Calculated properties

Task: estimate the r²SCAN+rVV10 result for a surface Mo atom (bonded to 10 Mo, and to Cl of the adsorbate; 0.1 Å above the adsorbate-free surface's top heavy atom; one of 2 alike) beside intact adsorbed Si(nPr)Cl3 on clean Mo(110) surface (coverage 0.89 per nm²) (remark: at best metastable, as a reacted form is lower).
Answer: length of the shortest molybdenum–molybdenum bond 2.70 Å, longest Mo-Mo bond distance 3.16 Å and Mo–Cl bond length to the adsorbate 2.73 Å